formula & space group & system & functional & remark & principal ¹⁷⁷Hf hyperfine value (smallest in size) [MHz] & principal ¹⁷⁷Hf hyperfine value (middle in size) [MHz] & principal ¹⁷⁷Hf hyperfine value (largest in size) [MHz] \\
\hline
monoclinic HfO2 & P21/c & Ni on Hf's site, charge +2, spin 1, about C1 symmetry, nucleus: Hf with 7 O at 2.01 to 2.28 Å, 4.04 Å from the atom with the most spin & HSE06 hybrid DFT & hardly checked against measurements for such a metal; a lower, rearranged state exists; the isotropic part lacks core polarization & -9.61 & -10.3 & -10.9 \\